r2SCAN meta-GGA gives TiMnSn4 (P6222) a density of 7.33 g/cm^3, an energy relative to competing phases of 36 meV per atom, a cohesive energy per atom of 3.60 eV/atom and a Fermi-level density of states of 0.43 per eV per atom.

r2SCAN meta-GGA predicts that Sc3Au3Sb4 (I-43d) has an average volume per atom of 22.4 Å3/atom.

HSE06 hybrid DFT gives Ga₂Ge₂O₇ (P2₁/c) (carriers: electrons) a minimum eigenvalue of the electron effective mass tensor at the HSE06 level of 0.32 m_e, an effective mass m* of electrons along the axis of largest mass from the HSE06 hybrid functional of 0.34 m_e, an assured electron density-of-states effective mass (HSE06) of 0.32 m_e, a Nv*K* (electrons, HSE06) of 1, an assured HSE06 conduction-band complexity factor of 1 and a HSE06 minimum direct CB1–CB2 splitting near the CBM of 2.22 eV.

r2SCAN meta-GGA predicts that ZnMgCu₂Na₂Te₄ (P2₁/m) has a calculated band-gap energy of 0.69 eV.

r2SCAN meta-GGA predicts that Al₂Os₂FeTi (P-3m1) has a mean energy for a set of vacant lattice sites of 2.14 eV.

r2SCAN meta-GGA gives CsRbGa₂O₇B₂ (C222₁) a net magnetization of 0.00 μB per atom.

r2SCAN meta-GGA gives half-Heusler BiPdZr a G-modulus of 23 GPa and a tensile modulus of 63 GPa.

r2SCAN+rVV10 predicts that a GaZn₂GeSiAs₅(051) slab (C222₁) has a surface energy of 0.90 J/m2.

DFT (PBEsol) predicts that W₂TaGe (P4/nmm) has an E_f of -0.09 eV/atom.

r2SCAN+rVV10, averaged at 300 K predicts that InGa₃B₄O₁₂ (R-3) has an avg. mh* of 3.85 m_e.

r2SCAN meta-GGA gives a Mg₃Sc(110) slab (Pm-3m) an electron work function of 3.66 eV.

r2SCAN+rVV10 gives Hf₂Sc₁₃CsSe₁₂S₁₂ (P2/m) an E_f of -1.98 eV/atom.